DFT results

Crystal	Space group	Case	experimental value	Method	Remark	Result
HfCuPd3Zn	R3m	-	-	N12	-	density of states within about 0.2 eV of the Fermi level 0.513 states/eV per atom
ScPt6Cu	P4/mmm, No. 123	-	-	GGA-PBEsol	-	volume 14.8 Å³/atom
SeO2	P212121, No. 19	-	-	PET-OMAD-S (machine-learned potential)	-	shear modulus (Hill average) 15.47 GPa; Young's modulus (Hill average) 35.76 GPa; Poisson's ratio (Hill average) 0.156; longitudinal speed of sound in a polycrystal 3.022 km/s; transverse speed of sound in a polycrystal 1.929 km/s; elastic Debye temperature 257.2 K
K3RbBeP2	R3m, No. 160	-	-	r²SCAN	-	lattice constant a 5.663 Å; lattice constant c 25.09 Å; density 1.957 g/cm³; mean distance to the nearest neighbour 2.745 Å
SiO2	I-4, No. 82	-	SiO2 (alpha quartz, P3121): formation enthalpy = -910.94 kJ/mol	HSE06	-	energy of formation -2.93 eV/atom
MgScZn	P-62m	-	-	r²SCAN	-	density of states within about 0.2 eV of the Fermi level 0.595 states/eV per atom; shear modulus (Hill average) 40.14 GPa; Young's modulus (Hill average) 99.95 GPa; elastic constant C11 117.0 GPa; elastic constant C12 26.39 GPa; elastic constant C13 56.51 GPa
Zr2S3Te	P3m1	-	-	HSE06+D3(BJ)	-	volume 23.0 Å³/atom
ordered Zn0.5Hg0.5Se	P-4m2, No. 115	-	-	GGA-PBEsol	-	volume 25.5 Å³/atom
Sc2GeSb2Te7	P-3m1	-	-	LDA	doubtful: the gap is so narrow that the bands may be inverted	mean electron mass 0.73 m_e
BaRhAsO6	P312	-	-	HSE06	-	largest spin moment on one atom 1.023 μB
Ta2HfW3	Cmmm, No. 65	-	-	SOGGA11	-	energy of formation 0.05 eV/atom
CoGeSTe	Cm, No. 8	on the lattice of SnGeSTe	-	optB86b-vdW	-	density of states within about 0.2 eV of the Fermi level 0.637 states/eV per atom; spin polarisation near the Fermi level -62.30 %; largest spin moment on one atom 1.518 μB
CoSi	C2/m, No. 12	-	CoSi (P213): formation enthalpy = -100 kJ/mol, or -0.52 eV/atom (298 K)	AM05	doubtful: it includes the strain energy of another functional's geometry	energy of formation -0.70 eV/atom
Ir3Ga	I4/mcm	-	-	GGA-PBEsol	-	bulk modulus 308 GPa
HfCuNi	I4mm	-	-	r2SCAN+rVV10	-	volume 14.2 Å³/atom
CuNiP	P4/nmm, No. 129	-	-	HSE06	doubtful: it includes the strain energy of another functional's geometry	energy of formation -0.26 eV/atom